Calculated properties

According to r2SCAN meta-GGA, MnAmOTe2 (C2/m) has a minimum manganese–oxygen bond distance d_min of 2.01 Å, a minimum americium–oxygen bond distance d_min of 2.37 Å and a minimum manganese–tellurium bond distance d_min of 2.71 Å.
At the r²SCAN+rVV10 level, C₁₀H₂₂N₂O₄Zn (C2/c, No. 15) shows a minimum hydrogen–carbon bond distance d_min of 1.09 Å, a minimum carbon–oxygen bond distance d_min of 1.24 Å, a minimum nitrogen–carbon bond distance d_min of 1.47 Å and a minimum zinc–oxygen bond distance d_min of 1.97 Å.
At the r2SCAN meta-GGA level, scandium manganese germanide (ScMn₂Ge₂) (I4/mmm, No. 139) shows a Ge–Ge nearest-neighbor distance of 2.41 Å, a minimum manganese–germanium bond distance d_min of 2.48 Å and a minimum scandium–germanium bond distance d_min of 3.01 Å.
According to r²SCAN+rVV10, Ba₄TiBi₄ intermetallic (P4̄3n, No. 218) has a minimum titanium–bismuth bond distance d_min of 2.73 Å and a minimum barium–bismuth bond distance d_min of 3.56 Å.
At the r²SCAN+rVV10 level, PuLi₂At₆ (P3̄1m, No. 162) shows a minimum lithium–astatine bond distance d_min of 3.08 Å and a minimum plutonium–astatine bond distance d_min of 3.10 Å.
According to r²SCAN+rVV10, C₉H₁₃Cl₂CoNS₂ (P1̄, No. 2) has a minimum hydrogen–carbon bond distance d_min of 1.08 Å, a minimum nitrogen–carbon bond distance d_min of 1.34 Å, a minimum carbon–sulfur bond distance d_min of 1.80 Å, a minimum nitrogen–cobalt bond distance d_min of 2.11 Å and a minimum cobalt–chlorine bond distance d_min of 2.36 Å.
According to r2SCAN meta-GGA, Ta5Mo2 (C2/m) has a minimum tantalum–molybdenum bond distance d_min of 2.72 Å.
According to r2SCAN meta-GGA, Hf₂Bi intermetallic (C2/m, No. 12) has a minimum hafnium–bismuth bond distance d_min of 3.02 Å and a Hf–Hf nearest-neighbor distance of 3.04 Å.
According to r2SCAN meta-GGA, YCuSn₂ intermetallic (P4/nmm, No. 129) has a minimum copper–tin bond distance d_min of 2.64 Å, a Sn–Sn nearest-neighbor distance of 3.08 Å and a minimum yttrium–copper bond distance d_min of 3.12 Å.
According to r²SCAN+rVV10, As8Se9 (R-3m) has an As–As nearest-neighbor distance of 2.54 Å and a minimum arsenic–selenium bond distance d_min of 2.61 Å.
At the r²SCAN+rVV10 level, BaIO₃F (P2₁/c, No. 14) shows a minimum iodine–oxygen bond distance d_min of 1.82 Å and a minimum barium–fluorine bond distance d_min of 2.61 Å.
At the r2SCAN meta-GGA level, Ce2ReAl3 (P63/mmc) shows an Al–Al nearest-neighbor distance of 2.67 Å, a minimum rhenium–aluminum bond distance d_min of 2.74 Å and a minimum cerium–aluminum bond distance d_min of 3.17 Å.